Computed values

NiO6Ra2W (Fm-3m) by r2SCAN+U shifted to the HSE06 gap => direct absorption edge (α = 10 μm⁻¹) 4.77 eV, α_dir(589 nm) 0.00 per μm, ideal PCE at 0.5 μm absorber thickness (direct transitions only) 0.0 %
Cl7Li2Mn2 (C2/m) by r2SCAN+U+rVV10 shifted to the HSE06 gap => direct absorption edge (α = 10 μm⁻¹) 1.13 eV
ErVF6 (Fm-3m) by r2SCAN+U shifted to the HSE06 gap => direct absorption edge (α = 10 μm⁻¹) 7.57 eV, α_dir(589 nm) 0.00 per μm, ideal PCE at 0.5 μm absorber thickness (direct transitions only) 0.3 %
elpasolite BiF6NaRb2 by r2SCAN shifted to the HSE06 gap+SOC => direct absorption edge (α = 10 μm⁻¹) 5.56 eV, α_dir(589 nm) 0.00 per μm, ideal PCE at 0.5 μm absorber thickness (direct transitions only) 0.0 %
LaO6Ra2Sb (Fm-3m) by r2SCAN shifted to the HSE06 gap => direct absorption edge (α = 10 μm⁻¹) 6.35 eV, α_dir(589 nm) 0.00 per μm, ideal PCE at 0.5 μm absorber thickness (direct transitions only) 0.0 %
AgCs2F6Sc (Fm-3m) by r2SCAN shifted to the HSE06 gap => direct absorption edge (α = 10 μm⁻¹) 7.69 eV, α_dir(589 nm) 0.00 per μm, ideal PCE at 0.5 μm absorber thickness (direct transitions only) 0.0 %
Cs4F12Pb3Sr (Im-3m) by r2SCAN shifted to the HSE06 gap+SOC => direct absorption edge (α = 10 μm⁻¹) 4.61 eV, α_dir(589 nm) 0.00 per μm, ideal PCE at 0.5 μm absorber thickness (direct transitions only) 0.5 %
K4AgBr6 (P4/mnc) by r2SCAN+rVV10 shifted to the HSE06 gap => direct absorption edge (α = 10 μm⁻¹) 0.92 eV, ideal PCE at 0.5 μm absorber thickness (direct transitions only) 24.8 %